crystal, symmetry, system, method, result
BaSe, Fm-3m, on the lattice of BaTe, PET-OMat-S (machine-learned potential), vL (polycrystal) 2.788 km/s; transverse wave speed cT in a polycrystalline solid 1.810 km/s; θD from elastic constants 166.7 K
RuCoNiGe6, P3m1, -, PBEsol, cell length a 4.020 angstrom; c lattice constant 9.940 angstrom; theoretical density 7.812 g/cm3; mean nearest-neighbour distance 2.433 angstrom; minimum first-shell distance around Ru 2.481 angstrom; longest Ru–neighbour distance in the first coordination sphere 2.590 angstrom
F1 Hf1 N1, F-43m, -, LDA, theoretical bandgap energy 3.77 eV
Ga3AlP4, P3m1, +2% uniaxial strain along [0001], HSE06@PBE, theoretical bandgap energy 2.07 eV